Computed values

Compound; Symmetry; Case; Functional; Result
MgGaAlSeS₂Te; #1; -; HISS; average volume per atom 25.3 A^3/atom
Mg₆SSe₂Te₃; #6; (100) biaxial strain, ε_∥ = +2.4%, ε_⊥ = 0; GGA-PBEsol; "ΔE vs. the undeformed cell 9.472 meV atom⁻¹; mean in-plane normal stress in the tension-positive convention 2.097 GPa"